At the HSEsol+SOC level, TiNbSb in P4/nmm shows a cell volume per atom of 18 Å³ per atom.